We ran GW (G₀W₀@r²SCAN) on monoclinic Li₂Ba₂ZrS₅ (C2/m) (biaxial ε∥ = +1%, (001) plane) and found that its calculated direct gap Eg,dir is 2.650 eV.